Cu2NiI6O18 in P-1, no. 2; PBE+U; lattice parameter a: 7.561 Å; length of lattice vector b: 8.407 Å; cell length c: 8.615 Å
LaBi3O8 in Cm; r2SCAN; lattice parameter a: 15.43 Å; length of lattice vector b: 4.143 Å; cell length c: 5.610 Å; theoretical density: 8.276 g cm⁻³; ⟨dNN⟩: 2.130 Å; ∠(a, c) of the conventional cell: 90.52 degrees
LiAg2 in Fd-3m, no. 227; PBE; lattice parameter a: 7.806 Å; theoretical density: 6.218 g cm⁻³; ⟨dNN⟩: 2.919 Å; shortest Li–neighbor distance in the first coordination shell: 3.236 Å; longest Li–X distance (X = first-shell neighbor): 3.380 Å
SrCaVO4 in I4mm, no. 107, [001] axis strained uniaxially by -0.8%; PBEsol; lattice parameter a: 3.748 Å; cell length c: 12.17 Å; theoretical density: 4.714 g cm⁻³; ⟨dNN⟩: 2.033 Å; shortest Sr–neighbor distance in the first coordination shell: 2.352 Å; longest Sr–X distance (X = first-shell neighbor): 2.659 Å
AgInCl4 in C2/m, no. 12, -0.75% equibiaxial strain in (100); PBE+D3(BJ); lattice parameter a: 11.90 Å; length of lattice vector b: 3.790 Å; cell length c: 6.763 Å; theoretical density: 4.060 g cm⁻³; ⟨dNN⟩: 2.559 Å; shortest In–neighbor distance in the first coordination shell: 2.475 Å
TaRuRhCo in Pmmm, -3% uniaxial strain along [010]; PBEsol; lattice parameter a: 3.793 Å; length of lattice vector b: 3.657 Å; cell length c: 3.840 Å; theoretical density: 13.84 g cm⁻³; ⟨dNN⟩: 2.634 Å; shortest Ta–neighbor distance in the first coordination shell: 2.634 Å
In2Ga2AlSb5 in Imm2, +1.5% biaxial strain in the (001) plane; PBE; lattice parameter a: 4.591 Å; length of lattice vector b: 22.90 Å; cell length c: 6.282 Å; theoretical density: 5.053 g cm⁻³; ⟨dNN⟩: 2.743 Å; shortest Al–neighbor distance in the first coordination shell: 2.720 Å
ordered Hf0.75Zr0.25O2 in P-42m, no. 111; PBEsol; lattice parameter a: 5.036 Å; cell length c: 5.142 Å; theoretical density: 9.610 g cm⁻³; ⟨dNN⟩: 2.057 Å; shortest Zr–neighbor distance in the first coordination shell: 2.083 Å; longest Zr–X distance (X = first-shell neighbor): 2.083 Å
Ge5Si in P3m1, no. 156, +1.5% equibiaxial strain in (11-20); PBE; lattice parameter a: 4.081 Å; cell length c: 10.03 Å; theoretical density: 4.537 g cm⁻³; ⟨dNN⟩: 2.477 Å; shortest Si–neighbor distance in the first coordination shell: 2.457 Å; longest Si–X distance (X = first-shell neighbor): 2.490 Å
Ga3PAsSb in P3m1, no. 156; PBEsol; lattice parameter a: 4.058 Å; cell length c: 9.971 Å; theoretical density: 5.102 g cm⁻³; ⟨dNN⟩: 2.439 Å
Mo3ReS8 in Imm2, no. 44; PBE+D3(BJ); lattice parameter a: 3.133 Å; length of lattice vector b: 24.10 Å; cell length c: 5.452 Å; theoretical density: 5.893 g cm⁻³; ⟨dNN⟩: 2.392 Å; shortest Mo–neighbor distance in the first coordination shell: 2.397 Å
In5GaAs6 in P-4m2, at 1.5 GPa; r2SCAN; lattice parameter a: 4.232 Å; cell length c: 17.99 Å; theoretical density: 5.635 g cm⁻³; ⟨dNN⟩: 2.583 Å; shortest In–neighbor distance in the first coordination shell: 2.613 Å; longest In–X distance (X = first-shell neighbor): 2.619 Å
PdNi6AgIn4 in Pmm2, no. 25, +1.5% equibiaxial strain in (001); PBE; lattice parameter a: 4.499 Å; length of lattice vector b: 5.263 Å; cell length c: 8.755 Å; theoretical density: 8.217 g cm⁻³; ⟨dNN⟩: 2.571 Å; shortest In–neighbor distance in the first coordination shell: 2.571 Å
Ni4N in P-43m, no. 215; PBE; lattice parameter a: 3.779 Å; theoretical density: 7.652 g cm⁻³; ⟨dNN⟩: 1.755 Å; shortest distance between nickel and a neighbouring atom: 1.755 Å
Ag2In2AsF in P4mm, no. 99, under 10 GPa pressure; LDA; lattice parameter a: 3.955 Å; cell length c: 6.497 Å; theoretical density: 8.814 g cm⁻³; ⟨dNN⟩: 2.443 Å; mean first-shell distance at the As site: 2.411 Å
Cd5ZnS5Se in P3m1, no. 156, under 1.5 GPa pressure; PBE; lattice parameter a: 4.122 Å; cell length c: 20.36 Å; theoretical density: 4.806 g cm⁻³; ⟨dNN⟩: 2.516 Å; shortest Zn–neighbor distance in the first coordination shell: 2.460 Å; longest Zn–X distance (X = first-shell neighbor): 2.464 Å